compound	system	method	remark	result
amorphous In-Ga-Zn oxide (In:Ga:Zn = 2:3:1)	metal with a share of the trapped electrons at an O vacancy holding one H (charge -1; with two electrons trapped on metals)	HSE06 ΔSCF on r²SCAN geometries	not checked against measurements; a learned potential made the glass; some sites may ionize in a larger cell; some sites aren't minima in HSE06; some sites include a lasting rearrangement of the glass; most sites are probably less stable than at charge +1	scatter (1σ) of the core-level Ga 2p binding-energy shift (over 24 sites where that is Ga) 0.31 eV; scatter (1σ) of the core-level In 3d binding-energy shift (over 26 sites where that is In) 0.27 eV
amorphous phase of In-Ga-Zn-O with 1:4:1 cation stoichiometry	nearest metal to an H on metal at an O vacancy holding two H (charge +2)	LAK ΔSCF on r²SCAN geometries	not checked against measurements; a learned potential made the glass; some sites include a lasting rearrangement of the glass	scatter (1σ) of the core-level Ga 2p binding-energy shift (over 7 sites where that is Ga) 0.28 eV